{"formula": "Ni2AgS4", "sg": "P2/m, #10", "case": "at 9 gigapascals", "xc": "LDA", "electronic DOS in a window of about ±0.4 eV centered on the Fermi energy [states/eV per atom]": 0.441}
{"formula": "NbMoO5", "sg": "P4/nmm, #129", "xc": "AM05", "electronic DOS in a window of about ±0.4 eV centered on the Fermi energy [states/eV per atom]": 0.302}